Simulation summary

* La2CuFeO6 in P21/c, no. 14: DFT-HSE06 volume 12 Å³/atom